Computed values

According to r²SCAN+SOC, Mg3Pd3In in R-3m has an E_form of -0.61 eV atom⁻¹.
At the GGA-PBEsol level, Ta2ZrTiN4 in P3m1 shows an E_form of -1.55 eV atom⁻¹.
At the HSE06 level, AcLaTl2SeS3 in Pm shows an E_form of -1.66 eV atom⁻¹.
According to GGA-PBEsol, InAsO4 in I-4 has an E_form of -1.30 eV atom⁻¹. In the lab, InAsO4 (phase not stated) shows a formation enthalpy of -233.8 kcal/mol (298 K).
According to GAM, CsScCdF6 in P312 (remark: doubtful: it includes the strain energy of another functional's geometry) has an E_form of -3.16 eV atom⁻¹.
According to optB88-vdW, Ca4Zn2SbAsBi2 in Cm (remark: doubtful: it includes the strain energy of another functional's geometry) has an E_form of -0.83 eV atom⁻¹.
According to LDA, Ba2Mg2As2O in I4/mmm (remark: doubtful: it includes the strain energy of another functional's geometry) has an E_form of -1.58 eV atom⁻¹.
According to SCAN, ordered SnSe1.75S0.25 in R3m (remark: doubtful: it includes the strain energy of another functional's geometry) has an E_form of -0.35 eV atom⁻¹.
At the MACE-MPA-0 (machine-learned potential) level, CdAlInO4 in Imma shows an E_form of -2.06 eV atom⁻¹.
At the r²SCAN+D3(BJ)-ATM level, Cs2SrMg2S4 in C2/m shows an E_form of -1.84 eV atom⁻¹.
According to SG4, CsRb2As in Fm-3m has an E_form of -0.19 eV atom⁻¹.
According to r²SCAN+rVV10, Ti3VC2Ga2 in P3m1 has an E_form of -0.82 eV atom⁻¹.
According to GGA-PBEsol, CaAuZn2Ge in I4mm has an E_form of -0.47 eV atom⁻¹.
At the PET-OMat-S (machine-learned potential) level, MoZnB4 in Immm shows an E_form of 0.00 eV atom⁻¹.
At the HSE06 level, Pb2CdSnTe4 in P4mm shows an E_form of -0.38 eV atom⁻¹.
According to MACE-MPA-0 (machine-learned potential), BeZn2CdSeTe3 in Pm has an E_form of -0.48 eV atom⁻¹.